Computed values

Ba3Mn3O7 (C2/c, No. 15); r²SCAN; formation energy: -2.48 eV/atom